BaAlF5 in P212121, (110) surface, ending in half a plane of F over F, from the bulk band edges by HSE06 → VBM depth below vacuum 10.42 eV
Ba2InTaO6 in Fm-3m, Ba vacancy by r2SCAN with HSE06 band edges (remark: further charges may be stable) → zero-phonon line (ZPL) for electron capture at q = -1 5.10 eV, relaxation energy for electron capture in charge state -1 1.11 eV, mean phonon energy of the q → q − 1 electron-capture transition with q = -1 48 meV, lower bound on the HR factor for electron capture at charge -1 23.1, classical barrier for nonradiative electron capture in the -1 charge state 3.61 eV, peak photon energy emitted if electron capture by the -1 charge state is radiative 3.99 eV